DFT results

[HSE06] monoclinic HfO2, complex formed by a substitutional La impurity at the Hf site and an interstitial Cu atom, lowest-energy configuration for each charge state (remark: not checked against measurements): transition level above valence band (+1/0) = 2.67 eV, pressure coefficient of the transition level's height above the valence band (+1/0) = -15 meV/GPa, pressure coefficient of the transition level's depth below the conduction band (+1/0) = 15 meV/GPa